Calculated properties

Calculations on the reaction O-[C3H9Si]* + Ru(acac)2(CO)2 → O-Ru(acac)(CO)2* + [C3H9Si]acac (Ru(acac)2(CO)2 = bis(acetylacetonato)dicarbonylruthenium) at a full inhibitor layer of (dimethylamino)trimethylsilane (bound by SiMe3(NMe2) + H* → SiC3H9* + C2H7N; 2.8 per nm²), less one molecule per cell, on amorphous SiO2 surface bearing 4.1 OH groups per nm² (1.45 nm² supercell) with r2SCAN+rVV10 (remark: one patch of a glass that a learned potential made; the slab has a lower form) yield a TS Si···O distance, shorter reacting contact of 2.00 Å, a longer of the two Si-O distances involved in the reaction at the transition state of 2.43 Å, a shortest of 3 reacting Ru–O distances in the TS geometry of 2.07 Å and a longest reacting Ru–O bond distance in the transition-state structure, of 3 of 2.10 Å.